With r2SCAN+rVV10, we obtain for HBr adsorbed on bare GaAs(110) (coverage 0.74 per nm², intact) (remark: this method missed its lab check; at best metastable, as a reacted form is lower in r2SCAN+rVV10) an adsorption energy (negative if bound) of -0.39 eV. Calculations on an O atom (bonded to H and C, and to Ga of the surface; donating an H bond to O) of intact adsorbed iPrOH on OH-terminated amorphous InGaZnO₄ (6.9 OH nm⁻²) (areal coverage of 0.86 per square nanometer) with HSE06 ΔSCF on r2SCAN+rVV10 geometries (remark: not checked against measurements; one small patch, and a learned potential made the glass; the surface is metastable, as it has a lower form) yield a core-level O 1s binding-energy shift (relative to O bonded to H and C in gaseous iPrOH) of -0.61 eV.